An I atom (bonded to Si, and to Si and Co of the surface; one of 2 alike) of intact adsorbed SiI4 on pristine CoSi2(111) terminated by a complete Si–Co–Si triple layer (θ = 0.91 nm⁻²) was studied in r2SCAN on r2SCAN+rVV10 geometries (remark: at best metastable, as a reacted form is lower), where its net Bader charge of the iodine atom in the ground state equals -0.29 e, its final-state Bader charge of I, including the core-hole charge equals 0.04 e and its increase in the adsorbate's Bader electron population with the core hole (an overestimate of the charge transfer) equals 0.72. Within DFT (r2SCAN), I diffusing interstitially in Pt (platinum) (space group Fm-3m) (I displaces a lattice Pt atom and takes its site en route, highest-energy transition state for three-dimensional diffusion, I with 6 Pt nearest neighbors, host Pt off-lattice) (remark: run without spin, though r2SCAN would give the crystal moments) is found to have a partial charge on iodine from Bader analysis of 0.81 e and a Bader atomic volume of iodine of 15.0 Å3. An I atom (in I3Sn; bonded to Sn) of the adsorbed product of the step O-H* + SnI4 → O-SnI3* + HI on (0001)-oriented wurtzite-phase ZnO, surface-hydroxylated to 5.6 bridging OH groups/nm² (θ = 0.92 nm⁻²) was studied in r2SCAN on r2SCAN+rVV10 geometries (remark: the slab has an unscreened polarization field; the product may have lower forms), where its net Bader charge of the iodine atom in the ground state equals -0.34 e. Within r2SCAN on r2SCAN+rVV10 geometries, an I atom (bonded to Zr of the surface) of intact adsorbed SiH2I2 on bare monoclinic ZrO2(-111) (coverage 0.75 per nm²) (remark: partly dissociated, with a bond stretched by over 18%; at best metastable, as a reacted form is lower) is found to have a net Bader charge of the iodine atom in the ground state of -0.60 e, a final-state Bader charge of I, including the core-hole charge of 0.07 e and an increase in the adsorbate's Bader electron population with the core hole (an overestimate of the charge transfer) of 0.25. Within DFT (r2SCAN), I migration by the interstitial mechanism in Al (space group Fm-3m) (at rest I takes a site of Al and pushes that atom out, at the highest saddle for diffusion in three dimensions, I next to 6 Al, host Al displaced off the lattice sites) is found to have a partial charge on iodine from Bader analysis of -1.59 e and a Bader atomic volume of iodine of 28.5 Å3. I trapped at a vacancy of Ni in Ni3Al (space group Pm-3m) (I next to 11 Ni and 1 Al, one Al atom moved from its own site to a site of Ni) was studied in DFT (r2SCAN) (remark: run without spin, though r2SCAN would give the crystal moments), where its partial charge on iodine from Bader analysis equals -0.08 e and its Bader atomic volume of iodine equals 17.4 Å3. Interstitial I in RhSi (space group Pnma) (another low site, I takes a site of Si and pushes that atom out, I next to 6 Rh and 3 Si, host Si displaced off the lattice sites, 0.10 Å from the nearest ideal Si site) was studied in DFT (r2SCAN), where its partial charge on iodine from Bader analysis equals 0.18 e and its Bader atomic volume of iodine equals 19.5 Å3.